Relaxed structures from a DFT study of these cases:
- a 2-atom In cluster on bare β-Si3N4(0001)
- a single In adatom on bare β-Si3N4(0001)
- a 3-atom In cluster on bare β-Si3N4(0001)
- a 4-atom In cluster on bare β-Si3N4(0001)
- a 5-atom In cluster on bare β-Si3N4(0001)
- a 6-atom In cluster on bare β-Si3N4(0001)

They can include metastable forms and reference structures, such as a clean host or a free molecule. Learned potentials proposed many of the starting structures, and made any amorphous part.

A slab (H18In5N60Si45, net moment 1 μB), relaxed in r2SCAN+rVV10 with the first 60 atoms held:
128
Lattice="13.1581 0 0 -6.5791 11.3953 0 0 0 25.8" pbc="T T F"
H 10.907 0.976 2
H 6.859 1.36 2
H 1.971 1.461 2
H 4.328 4.775 2
H 0.28 5.159 2
H 8.55 5.26 2
H -2.251 8.573 2
H 6.859 8.957 2
H 1.971 9.058 2
H 4.547 1.866 2.36
H -0.658 2.726 2.36
H 9.269 3.005 2.36
H -2.032 5.664 2.36
H 5.922 6.525 2.36
H 2.69 6.803 2.36
H 4.547 9.463 2.36
H -0.657 10.323 2.36
H -3.889 10.601 2.36
N 8.772 0 3.197
Si 10.487 0.212 3.197
Si 7.731 1.379 3.197
Si 1.52 2.207 3.197
N -0.204 2.392 3.197
N 4.609 2.426 3.197
N 8.752 2.779 3.197
N 2.193 3.798 3.197
Si 3.908 4.011 3.197
Si 1.152 5.177 3.197
Si 8.099 6.006 3.197
N -1.97 6.225 3.197
N 6.376 6.19 3.197
N 2.173 6.577 3.197
N -4.386 7.597 3.197
Si -2.672 7.809 3.197
Si 7.731 8.975 3.197
Si 1.52 9.804 3.197
N -0.204 9.989 3.197
N 4.609 10.023 3.197
N -4.406 10.375 3.197
N 4.386 0 4.649
N 10.985 1.02 4.649
N 1.97 1.372 4.649
N 6.782 1.406 4.649
Si 5.059 1.591 4.649
Si -1.152 2.42 4.649
Si 9.251 3.586 4.649
N -2.193 3.798 4.649
N 4.406 4.818 4.649
N 0.203 5.205 4.649
N 8.549 5.171 4.649
Si -1.52 5.39 4.649
Si 5.427 6.218 4.649
Si 2.672 7.384 4.649
N 4.386 7.597 4.649
N -2.173 8.617 4.649
N 1.97 8.969 4.649
N 6.782 9.003 4.649
Si 5.059 9.188 4.649
Si -1.152 10.017 4.649
Si -3.908 11.183 4.649
Si 10.5 0.191 6.095
Si 7.742 1.385 6.062
Si 1.504 2.202 6.104
N -0.219 2.395 6.101
N 4.646 2.413 6.113
N 8.742 2.795 6.088
N 2.203 3.802 6.126
Si 3.927 3.985 6.073
Si 1.175 5.199 6.071
Si 8.07 6.006 6.105
N -1.932 6.211 6.115
N 6.345 6.173 6.112
N 2.177 6.618 6.123
N 8.771 7.588 6.114
Si -2.673 7.784 6.066
Si 7.735 8.989 6.11
Si 1.494 9.803 6.072
N -0.23 9.949 6.115
N 4.625 10.004 6.115
N -4.404 10.39 6.097
N 2.187 11.393 6.115
N 10.92 1.043 7.518
N 6.81 1.357 7.535
Si 9.222 3.614 7.549
N 4.354 4.822 7.546
N 0.237 5.156 7.548
N -2.233 8.589 7.545
N 2.03 9.034 7.547
N 1.987 1.405 7.551
Si 5.071 1.567 7.624
Si -1.158 2.404 7.58
N 10.952 3.803 7.636
N 8.531 5.195 7.554
Si -1.491 5.384 7.617
Si 5.448 6.197 7.62
Si 2.673 7.415 7.645
N 6.811 8.966 7.557
Si 5.1 9.227 7.628
Si -1.174 9.978 7.636
Si -3.912 11.183 7.584
N -2.189 11.379 7.589
N 4.408 7.607 7.716
Si 7.945 1.429 8.778
Si 3.86 3.762 8.783
Si 1.412 5.235 8.773
Si -2.796 7.565 8.768
Si 1.324 9.976 8.771
Si 10.529 0.238 9.037
Si 1.446 2.155 9.048
N -0.218 2.398 9.002
N 4.633 2.374 9.042
N 8.775 2.805 8.991
N -1.996 6.161 9.047
N -0.255 9.944 9.041
N 4.676 10.11 9.031
N -4.386 10.374 8.997
Si 8.037 5.937 9.092
N 6.357 6.134 9.053
N 2.197 6.615 9.051
Si 7.727 9.024 9.073
N 2.204 3.797 9.238
N 8.751 7.578 9.231
N 2.157 11.393 9.24
In 9.855 4.455 10.416
In 5.083 7.346 10.501
In 11.475 2.013 10.65
In 2.453 0.352 10.724
In 6.113 10.288 10.786

A slab (H18In5N60Si45, net moment 1 μB), relaxed in r2SCAN+rVV10 with the first 60 atoms held:
128
Lattice="13.1581 0 0 -6.5791 11.3953 0 0 0 25.8" pbc="T T F"
H 10.907 0.976 2
H 6.859 1.36 2
H 1.971 1.461 2
H 4.328 4.775 2
H 0.28 5.159 2
H 8.55 5.26 2
H -2.251 8.573 2
H 6.859 8.957 2
H 1.971 9.058 2
H 4.547 1.866 2.36
H -0.658 2.726 2.36
H 9.269 3.005 2.36
H -2.032 5.664 2.36
H 5.922 6.525 2.36
H 2.69 6.803 2.36
H 4.547 9.463 2.36
H -0.657 10.323 2.36
H -3.889 10.601 2.36
N 8.772 0 3.197
Si 10.487 0.212 3.197
Si 7.731 1.379 3.197
Si 1.52 2.207 3.197
N -0.204 2.392 3.197
N 4.609 2.426 3.197
N 8.752 2.779 3.197
N 2.193 3.798 3.197
Si 3.908 4.011 3.197
Si 1.152 5.177 3.197
Si 8.099 6.006 3.197
N -1.97 6.225 3.197
N 6.376 6.19 3.197
N 2.173 6.577 3.197
N -4.386 7.597 3.197
Si -2.672 7.809 3.197
Si 7.731 8.975 3.197
Si 1.52 9.804 3.197
N -0.204 9.989 3.197
N 4.609 10.023 3.197
N -4.406 10.375 3.197
N 4.386 0 4.649
N 10.985 1.02 4.649
N 1.97 1.372 4.649
N 6.782 1.406 4.649
Si 5.059 1.591 4.649
Si -1.152 2.42 4.649
Si 9.251 3.586 4.649
N -2.193 3.798 4.649
N 4.406 4.818 4.649
N 0.203 5.205 4.649
N 8.549 5.171 4.649
Si -1.52 5.39 4.649
Si 5.427 6.218 4.649
Si 2.672 7.384 4.649
N 4.386 7.597 4.649
N -2.173 8.617 4.649
N 1.97 8.969 4.649
N 6.782 9.003 4.649
Si 5.059 9.188 4.649
Si -1.152 10.017 4.649
Si -3.908 11.183 4.649
N 8.78 0.005 6.114
Si 10.501 0.188 6.104
Si 7.753 1.39 6.066
Si 1.509 2.215 6.062
N -0.211 2.377 6.088
N 4.656 2.423 6.115
N 8.745 2.817 6.115
N 2.198 3.795 6.117
Si 3.922 3.989 6.073
Si 1.163 5.2 6.095
Si 8.067 6.015 6.071
N -1.967 6.211 6.099
N 6.337 6.173 6.123
N 2.184 6.598 6.114
N 8.764 7.602 6.126
Si -2.659 7.801 6.106
Si 7.745 9.004 6.071
Si 1.505 9.801 6.108
N -0.218 9.982 6.1
N 4.641 10.006 6.111
N -4.414 10.415 6.114
N 1.997 1.422 7.536
N 6.835 1.368 7.545
Si -1.161 2.383 7.549
N 4.318 4.838 7.547
N 0.215 5.143 7.521
N 8.573 5.224 7.549
N 6.807 8.95 7.542
N 1.995 9.012 7.55
N 4.398 0.01 7.594
N 10.976 0.991 7.553
Si 5.102 1.59 7.637
Si 9.241 3.614 7.615
N 10.967 3.785 7.632
Si -1.507 5.394 7.575
Si 5.401 6.203 7.644
Si 2.619 7.401 7.625
N -2.211 8.612 7.556
Si 5.072 9.216 7.616
Si -1.15 10.009 7.593
Si -3.894 11.205 7.628
N 4.368 7.612 7.719
Si 8.007 1.387 8.763
Si 1.367 2.372 8.779
Si 3.856 3.758 8.771
Si 7.917 6.204 8.774
Si -5.189 9.059 8.782
N -0.24 2.413 8.993
N 4.67 2.405 9.041
N 8.825 2.782 9.046
Si 1.111 5.211 9.037
N -1.982 6.197 8.999
N 2.072 6.593 9.03
N -0.201 9.991 9.002
N 4.681 10.036 9.05
N -4.385 10.427 9.041
Si 10.58 0.187 9.086
N 6.329 6.193 9.053
Si -2.59 7.767 9.056
Si 1.493 9.768 9.072
N 2.211 3.775 9.238
N 8.763 7.607 9.242
N 2.226 11.383 9.219
In 10.905 2.483 10.412
In 4.267 8.32 10.479
In -0.932 5.059 10.607
In 1.272 7.762 10.816
In -1.425 9.421 10.76

A slab (H18In5N60Si45, net moment 1 μB), relaxed in r2SCAN+rVV10 with the first 60 atoms held:
128
Lattice="13.1581 0 0 -6.5791 11.3953 0 0 0 25.8" pbc="T T F"
H 10.907 0.976 2
H 6.859 1.36 2
H 1.971 1.461 2
H 4.328 4.775 2
H 0.28 5.159 2
H 8.55 5.26 2
H -2.251 8.573 2
H 6.859 8.957 2
H 1.971 9.058 2
H 4.547 1.866 2.36
H -0.658 2.726 2.36
H 9.269 3.005 2.36
H -2.032 5.664 2.36
H 5.922 6.525 2.36
H 2.69 6.803 2.36
H 4.547 9.463 2.36
H -0.657 10.323 2.36
H -3.889 10.601 2.36
N 8.772 0 3.197
Si 10.487 0.212 3.197
Si 7.731 1.379 3.197
Si 1.52 2.207 3.197
N -0.204 2.392 3.197
N 4.609 2.426 3.197
N 8.752 2.779 3.197
N 2.193 3.798 3.197
Si 3.908 4.011 3.197
Si 1.152 5.177 3.197
Si 8.099 6.006 3.197
N -1.97 6.225 3.197
N 6.376 6.19 3.197
N 2.173 6.577 3.197
N -4.386 7.597 3.197
Si -2.672 7.809 3.197
Si 7.731 8.975 3.197
Si 1.52 9.804 3.197
N -0.204 9.989 3.197
N 4.609 10.023 3.197
N -4.406 10.375 3.197
N 4.386 0 4.649
N 10.985 1.02 4.649
N 1.97 1.372 4.649
N 6.782 1.406 4.649
Si 5.059 1.591 4.649
Si -1.152 2.42 4.649
Si 9.251 3.586 4.649
N -2.193 3.798 4.649
N 4.406 4.818 4.649
N 0.203 5.205 4.649
N 8.549 5.171 4.649
Si -1.52 5.39 4.649
Si 5.427 6.218 4.649
Si 2.672 7.384 4.649
N 4.386 7.597 4.649
N -2.173 8.617 4.649
N 1.97 8.969 4.649
N 6.782 9.003 4.649
Si 5.059 9.188 4.649
Si -1.152 10.017 4.649
Si -3.908 11.183 4.649
Si 10.497 0.191 6.072
Si 7.736 1.402 6.102
Si 1.486 2.216 6.099
N -0.233 2.373 6.105
N 4.625 2.414 6.094
N 8.747 2.8 6.097
N 2.195 3.806 6.112
Si 3.917 3.999 6.105
Si 1.169 5.2 6.072
Si 8.074 5.995 6.103
N -1.924 6.211 6.118
N 6.353 6.18 6.116
N 2.167 6.622 6.117
N -4.368 7.592 6.129
Si -2.644 7.773 6.073
Si 7.748 8.972 6.062
Si 1.494 9.802 6.072
N -0.233 9.96 6.119
N 4.649 10.009 6.117
N -4.409 10.384 6.095
N 2.184 11.387 6.125
N 10.904 1.044 7.523
N 1.966 1.406 7.544
N 0.234 5.142 7.537
N 8.59 5.213 7.543
N 6.832 8.934 7.548
Si -3.934 11.226 7.549
N 6.808 1.402 7.564
Si 5.064 1.591 7.562
Si -1.14 2.406 7.642
Si 9.261 3.601 7.568
N -2.189 3.792 7.591
N 4.385 4.772 7.579
Si -1.484 5.359 7.628
Si 5.41 6.19 7.618
N 4.39 7.594 7.623
N -2.201 8.598 7.567
N 1.98 9.024 7.562
Si 5.086 9.18 7.642
Si -1.17 10.005 7.613
N -2.202 11.381 7.591
Si 2.665 7.393 7.653
Si 1.398 5.212 8.775
Si -2.705 7.542 8.797
Si -5.162 9.015 8.762
Si 1.388 10.021 8.785
Si 3.897 11.394 8.774
Si 1.366 2.208 9.018
N -0.263 2.349 9.045
N 4.537 2.293 9.013
N 8.769 2.827 9.005
Si 3.929 3.891 9.048
Si 8.072 5.941 9.049
N 6.4 6.149 9.018
N 2.161 6.606 9.041
N 4.674 10.013 9.04
N -4.35 10.404 9.009
Si 7.759 1.497 9.053
N -1.956 6.145 9.061
N -0.227 10.12 9.051
N 8.821 0.025 9.247
N 2.173 3.78 9.224
N -4.357 7.601 9.259
In 2.905 0.686 10.489
In 5.691 0.681 10.479
In 5.673 4.887 10.65
In 9.252 4.175 10.705
In 7.271 2.843 12.352

A slab (H18In5N60Si45, net moment 1 μB), relaxed in r2SCAN+rVV10 with the first 60 atoms held:
128
Lattice="13.1581 0 0 -6.5791 11.3953 0 0 0 25.8" pbc="T T F"
H 10.907 0.976 2
H 6.859 1.36 2
H 1.971 1.461 2
H 4.328 4.775 2
H 0.28 5.159 2
H 8.55 5.26 2
H -2.251 8.573 2
H 6.859 8.957 2
H 1.971 9.058 2
H 4.547 1.866 2.36
H -0.658 2.726 2.36
H 9.269 3.005 2.36
H -2.032 5.664 2.36
H 5.922 6.525 2.36
H 2.69 6.803 2.36
H 4.547 9.463 2.36
H -0.657 10.323 2.36
H -3.889 10.601 2.36
N 8.772 0 3.197
Si 10.487 0.212 3.197
Si 7.731 1.379 3.197
Si 1.52 2.207 3.197
N -0.204 2.392 3.197
N 4.609 2.426 3.197
N 8.752 2.779 3.197
N 2.193 3.798 3.197
Si 3.908 4.011 3.197
Si 1.152 5.177 3.197
Si 8.099 6.006 3.197
N -1.97 6.225 3.197
N 6.376 6.19 3.197
N 2.173 6.577 3.197
N -4.386 7.597 3.197
Si -2.672 7.809 3.197
Si 7.731 8.975 3.197
Si 1.52 9.804 3.197
N -0.204 9.989 3.197
N 4.609 10.023 3.197
N -4.406 10.375 3.197
N 4.386 0 4.649
N 10.985 1.02 4.649
N 1.97 1.372 4.649
N 6.782 1.406 4.649
Si 5.059 1.591 4.649
Si -1.152 2.42 4.649
Si 9.251 3.586 4.649
N -2.193 3.798 4.649
N 4.406 4.818 4.649
N 0.203 5.205 4.649
N 8.549 5.171 4.649
Si -1.52 5.39 4.649
Si 5.427 6.218 4.649
Si 2.672 7.384 4.649
N 4.386 7.597 4.649
N -2.173 8.617 4.649
N 1.97 8.969 4.649
N 6.782 9.003 4.649
Si 5.059 9.188 4.649
Si -1.152 10.017 4.649
Si -3.908 11.183 4.649
Si 10.497 0.19 6.071
Si 7.737 1.401 6.101
Si 1.487 2.218 6.097
N -0.232 2.373 6.104
N 4.624 2.414 6.095
N 8.747 2.799 6.096
N 2.195 3.808 6.113
Si 3.916 3.999 6.107
Si 1.169 5.201 6.072
Si 8.074 5.996 6.103
N -1.924 6.211 6.119
N 6.353 6.181 6.116
N 2.166 6.622 6.116
N -4.367 7.592 6.128
Si -2.644 7.773 6.072
Si 7.749 8.971 6.06
Si 1.496 9.802 6.071
N -0.23 9.959 6.118
N 4.649 10.01 6.117
N -4.41 10.382 6.094
N 2.185 11.387 6.125
N 10.905 1.045 7.521
N 1.967 1.407 7.54
N 0.233 5.141 7.536
N 8.592 5.212 7.54
N 6.833 8.933 7.546
Si -3.934 11.228 7.546
N 6.808 1.4 7.562
Si 5.064 1.589 7.563
Si -1.14 2.405 7.639
Si 9.259 3.601 7.566
N 10.968 3.79 7.591
N 4.383 4.774 7.581
Si -1.484 5.354 7.625
Si 5.409 6.191 7.619
N 4.391 7.595 7.619
N -2.199 8.596 7.567
N 1.984 9.024 7.56
Si 5.088 9.179 7.64
Si -1.169 10.005 7.613
N -2.202 11.379 7.589
Si 2.666 7.395 7.65
Si 1.4 5.213 8.773
Si -2.705 7.54 8.795
Si -5.159 9.018 8.756
Si 1.39 10.02 8.783
Si 3.899 11.392 8.771
Si 7.761 1.497 9.049
Si 1.367 2.209 9.013
N -0.261 2.347 9.043
N 4.538 2.294 9.012
N 8.767 2.829 9.005
Si 8.071 5.945 9.044
N 6.402 6.148 9.016
N 2.157 6.608 9.037
N 4.678 10.014 9.037
N -4.354 10.409 9.007
Si 3.932 3.89 9.051
N -1.963 6.137 9.061
N -0.224 10.117 9.051
N 8.823 0.026 9.244
N 2.173 3.78 9.225
N -4.357 7.605 9.253
In 2.895 0.68 10.491
In 5.692 0.679 10.489
In 5.704 4.862 10.643
In 9.333 4.206 10.679
In 7.34 2.799 12.279

A slab (H18In5N60Si45, net moment 1 μB), relaxed in r2SCAN+rVV10 with the first 60 atoms held:
128
Lattice="13.1581 0 0 -6.5791 11.3953 0 0 0 25.8" pbc="T T F"
H 10.907 0.976 2
H 6.859 1.36 2
H 1.971 1.461 2
H 4.328 4.775 2
H 0.28 5.159 2
H 8.55 5.26 2
H -2.251 8.573 2
H 6.859 8.957 2
H 1.971 9.058 2
H 4.547 1.866 2.36
H -0.658 2.726 2.36
H 9.269 3.005 2.36
H -2.032 5.664 2.36
H 5.922 6.525 2.36
H 2.69 6.803 2.36
H 4.547 9.463 2.36
H -0.657 10.323 2.36
H -3.889 10.601 2.36
N 8.772 0 3.197
Si 10.487 0.212 3.197
Si 7.731 1.379 3.197
Si 1.52 2.207 3.197
N -0.204 2.392 3.197
N 4.609 2.426 3.197
N 8.752 2.779 3.197
N 2.193 3.798 3.197
Si 3.908 4.011 3.197
Si 1.152 5.177 3.197
Si 8.099 6.006 3.197
N -1.97 6.225 3.197
N 6.376 6.19 3.197
N 2.173 6.577 3.197
N -4.386 7.597 3.197
Si -2.672 7.809 3.197
Si 7.731 8.975 3.197
Si 1.52 9.804 3.197
N -0.204 9.989 3.197
N 4.609 10.023 3.197
N -4.406 10.375 3.197
N 4.386 0 4.649
N 10.985 1.02 4.649
N 1.97 1.372 4.649
N 6.782 1.406 4.649
Si 5.059 1.591 4.649
Si -1.152 2.42 4.649
Si 9.251 3.586 4.649
N -2.193 3.798 4.649
N 4.406 4.818 4.649
N 0.203 5.205 4.649
N 8.549 5.171 4.649
Si -1.52 5.39 4.649
Si 5.427 6.218 4.649
Si 2.672 7.384 4.649
N 4.386 7.597 4.649
N -2.173 8.617 4.649
N 1.97 8.969 4.649
N 6.782 9.003 4.649
Si 5.059 9.188 4.649
Si -1.152 10.017 4.649
Si -3.908 11.183 4.649
N 8.772 0.011 6.119
Si 10.511 0.197 6.12
Si 7.744 1.395 6.071
Si 1.498 2.201 6.101
N -0.229 2.39 6.114
N 4.654 2.411 6.116
N 8.741 2.818 6.107
N 2.2 3.797 6.118
Si 3.925 3.98 6.071
Si 1.178 5.198 6.064
Si 8.059 6.017 6.063
N -1.935 6.212 6.112
N 6.342 6.158 6.113
N 2.155 6.622 6.113
N 8.767 7.594 6.117
Si -2.673 7.789 6.067
Si 7.727 9 6.112
Si 1.501 9.813 6.07
N -0.228 9.955 6.111
N 4.636 10.015 6.104
N -4.4 10.391 6.099
N 2 1.402 7.541
N 4.342 4.81 7.543
N 0.241 5.13 7.54
N 8.58 5.241 7.536
N 2.03 9.053 7.541
N 10.93 1.027 7.576
N 6.827 1.378 7.555
Si 5.084 1.57 7.631
Si -1.156 2.382 7.61
Si 9.218 3.625 7.586
Si -1.472 5.391 7.599
Si 5.395 6.206 7.631
Si 2.661 7.426 7.634
N 4.377 7.593 7.587
N -2.234 8.593 7.55
N 6.811 8.963 7.563
Si 5.075 9.179 7.598
Si -1.157 9.982 7.639
Si -3.9 11.181 7.583
N -2.177 11.381 7.595
N 10.959 3.805 7.691
Si 7.975 1.462 8.801
Si 3.873 3.772 8.795
Si 1.421 5.251 8.763
Si 7.888 6.183 8.783
Si -2.77 7.558 8.772
Si 1.346 10.005 8.769
Si 1.491 2.177 9.028
N -0.181 2.398 9.013
N 4.621 2.367 9.049
N 8.748 2.875 9.036
N -1.972 6.16 9.039
N 6.308 6.159 9.045
N 2.164 6.642 9.035
N -0.237 9.953 9.04
N 4.62 10.02 8.995
N -4.37 10.376 9.001
Si 10.592 0.2 9.131
Si 7.7 9.077 9.096
N 2.217 3.815 9.241
N 8.756 0.025 9.259
N 8.763 7.575 9.26
In 10.574 4.092 10.368
In 2.61 0.391 10.695
In 5.83 9.635 10.803
In 12.206 1.501 10.918
In 4.083 11.244 12.642

A slab (H18In5N60Si45, net moment 1 μB), relaxed in PBEsol with the first 60 atoms held:
128
Lattice="13.1581 0 0 -6.5791 11.3953 0 0 0 25.8" pbc="T T F"
H 10.907 0.976 2
H 6.859 1.36 2
H 1.971 1.461 2
H 4.328 4.775 2
H 0.28 5.159 2
H 8.55 5.26 2
H -2.251 8.573 2
H 6.859 8.957 2
H 1.971 9.058 2
H 4.547 1.866 2.36
H -0.658 2.726 2.36
H 9.269 3.005 2.36
H -2.032 5.664 2.36
H 5.922 6.525 2.36
H 2.69 6.803 2.36
H 4.547 9.463 2.36
H -0.657 10.323 2.36
H -3.889 10.601 2.36
N 8.772 0 3.197
Si 10.487 0.212 3.197
Si 7.731 1.379 3.197
Si 1.52 2.207 3.197
N -0.204 2.392 3.197
N 4.609 2.426 3.197
N 8.752 2.779 3.197
N 2.193 3.798 3.197
Si 3.908 4.011 3.197
Si 1.152 5.177 3.197
Si 8.099 6.006 3.197
N -1.97 6.225 3.197
N 6.376 6.19 3.197
N 2.173 6.577 3.197
N -4.386 7.597 3.197
Si -2.672 7.809 3.197
Si 7.731 8.975 3.197
Si 1.52 9.804 3.197
N -0.204 9.989 3.197
N 4.609 10.023 3.197
N -4.406 10.375 3.197
N 4.386 0 4.649
N 10.985 1.02 4.649
N 1.97 1.372 4.649
N 6.782 1.406 4.649
Si 5.059 1.591 4.649
Si -1.152 2.42 4.649
Si 9.251 3.586 4.649
N -2.193 3.798 4.649
N 4.406 4.818 4.649
N 0.203 5.205 4.649
N 8.549 5.171 4.649
Si -1.52 5.39 4.649
Si 5.427 6.218 4.649
Si 2.672 7.384 4.649
N 4.386 7.597 4.649
N -2.173 8.617 4.649
N 1.97 8.969 4.649
N 6.782 9.003 4.649
Si 5.059 9.188 4.649
Si -1.152 10.017 4.649
Si -3.908 11.183 4.649
N 8.772 0.008 6.13
Si 10.487 0.205 6.071
Si 7.738 1.401 6.081
Si 1.492 2.201 6.081
N -0.233 2.366 6.12
N 4.642 2.401 6.129
N 8.73 2.822 6.121
N 2.192 3.788 6.14
Si 3.917 3.982 6.079
Si 1.149 5.19 6.112
Si 8.081 6.018 6.073
N -1.958 6.218 6.103
N 6.346 6.165 6.12
N 2.183 6.586 6.106
N 8.763 7.603 6.125
Si -2.663 7.805 6.117
Si 7.74 9 6.112
Si 1.498 9.801 6.102
N -0.226 9.986 6.12
N 4.627 10.025 6.094
N -4.407 10.411 6.118
N 10.931 1.027 7.547
N 2.028 9.01 7.528
N 6.801 1.315 7.556
N 2.008 1.414 7.555
Si -1.169 2.43 7.639
Si 9.227 3.617 7.647
N 10.948 3.805 7.602
N 4.345 4.82 7.558
N 0.219 5.171 7.564
N 8.562 5.235 7.554
Si -1.523 5.402 7.602
Si 5.417 6.199 7.627
Si 2.661 7.388 7.591
N 4.396 7.605 7.649
N -2.223 8.62 7.565
N 6.808 9.006 7.566
Si 5.09 9.201 7.564
Si -1.131 9.965 7.64
Si -3.938 11.167 7.636
Si 5.075 1.578 7.658
N -2.196 11.37 7.734
Si 10.416 0.003 8.791
Si 7.976 1.46 8.78
Si 1.333 2.375 8.798
Si 3.824 3.756 8.784
Si 7.957 6.247 8.775
N -1.978 6.223 9.022
N 2.197 6.579 9.024
N 4.61 9.981 9.021
N -0.262 2.407 9.07
N 4.626 2.38 9.081
N 8.747 2.845 9.067
Si 1.135 5.264 9.068
N 6.334 6.249 9.071
Si -2.621 7.815 9.098
Si 7.692 9.063 9.109
Si 1.527 9.746 9.053
N -0.16 9.884 9.053
N -4.453 10.425 9.08
N 8.781 0.028 9.275
N 2.187 3.792 9.279
N -4.391 7.634 9.262
In 5.522 8.201 10.425
In -2.721 10.878 10.498
In 2.625 8.05 10.648
In -0.91 5.36 10.77
In -0.721 8.564 10.828

A slab (H18In5N60Si45, net moment 1 μB), relaxed in rev-vdW-DF2 with the first 60 atoms held:
128
Lattice="13.1581 0 0 -6.5791 11.3953 0 0 0 25.8" pbc="T T F"
H 10.907 0.976 2
H 6.859 1.36 2
H 1.971 1.461 2
H 4.328 4.775 2
H 0.28 5.159 2
H 8.55 5.26 2
H -2.251 8.573 2
H 6.859 8.957 2
H 1.971 9.058 2
H 4.547 1.866 2.36
H -0.658 2.726 2.36
H 9.269 3.005 2.36
H -2.032 5.664 2.36
H 5.922 6.525 2.36
H 2.69 6.803 2.36
H 4.547 9.463 2.36
H -0.657 10.323 2.36
H -3.889 10.601 2.36
N 8.772 0 3.197
Si 10.487 0.212 3.197
Si 7.731 1.379 3.197
Si 1.52 2.207 3.197
N -0.204 2.392 3.197
N 4.609 2.426 3.197
N 8.752 2.779 3.197
N 2.193 3.798 3.197
Si 3.908 4.011 3.197
Si 1.152 5.177 3.197
Si 8.099 6.006 3.197
N -1.97 6.225 3.197
N 6.376 6.19 3.197
N 2.173 6.577 3.197
N -4.386 7.597 3.197
Si -2.672 7.809 3.197
Si 7.731 8.975 3.197
Si 1.52 9.804 3.197
N -0.204 9.989 3.197
N 4.609 10.023 3.197
N -4.406 10.375 3.197
N 4.386 0 4.649
N 10.985 1.02 4.649
N 1.97 1.372 4.649
N 6.782 1.406 4.649
Si 5.059 1.591 4.649
Si -1.152 2.42 4.649
Si 9.251 3.586 4.649
N -2.193 3.798 4.649
N 4.406 4.818 4.649
N 0.203 5.205 4.649
N 8.549 5.171 4.649
Si -1.52 5.39 4.649
Si 5.427 6.218 4.649
Si 2.672 7.384 4.649
N 4.386 7.597 4.649
N -2.173 8.617 4.649
N 1.97 8.969 4.649
N 6.782 9.003 4.649
Si 5.059 9.188 4.649
Si -1.152 10.017 4.649
Si -3.908 11.183 4.649
N 8.771 0.005 6.134
Si 10.488 0.198 6.075
Si 7.737 1.4 6.087
Si 1.492 2.2 6.087
N -0.233 2.367 6.124
N 4.642 2.402 6.134
N 8.731 2.821 6.125
N 2.191 3.788 6.145
Si 3.917 3.984 6.085
Si 1.152 5.195 6.118
Si 8.077 6.018 6.079
N -1.961 6.218 6.101
N 6.343 6.165 6.127
N 2.185 6.591 6.114
N 8.764 7.604 6.131
Si -2.661 7.808 6.126
Si 7.739 9.002 6.12
Si 1.495 9.796 6.11
N -0.23 9.98 6.129
N 4.634 10.021 6.104
N -4.405 10.413 6.125
N 2.022 9.016 7.547
N 10.93 1.019 7.556
N 6.809 1.329 7.574
N 1.988 1.413 7.573
Si -1.179 2.421 7.632
N 10.946 3.8 7.602
N 4.341 4.815 7.572
N 0.216 5.182 7.571
N 8.555 5.236 7.564
Si -1.524 5.402 7.594
Si 5.414 6.196 7.642
Si 2.661 7.396 7.605
N -2.214 8.597 7.597
N 6.821 9.003 7.588
Si 5.101 9.2 7.58
Si -3.936 11.167 7.649
Si 5.079 1.579 7.662
Si 9.22 3.622 7.652
N 4.397 7.606 7.658
Si -1.133 9.958 7.661
N -2.192 11.373 7.721
Si 10.427 0.011 8.823
Si 7.969 1.47 8.817
Si 1.329 2.37 8.828
Si 3.819 3.769 8.818
Si 7.954 6.224 8.813
N -1.996 6.159 9.036
N 2.193 6.582 9.037
N 4.618 9.986 9.035
N -0.279 2.435 9.083
N 4.604 2.373 9.091
N 8.76 2.852 9.086
Si 1.104 5.293 9.098
N 6.33 6.236 9.089
Si -2.612 7.748 9.116
Si 7.712 9.071 9.137
Si 1.52 9.742 9.083
N -0.171 9.887 9.084
N -4.427 10.426 9.102
N 8.783 0.033 9.288
N 2.171 3.797 9.3
N -4.385 7.619 9.29
In 5.511 8.243 10.513
In -2.697 11.071 10.582
In -1.18 4.673 10.701
In 2.55 8.028 10.752
In -0.661 8.395 10.84
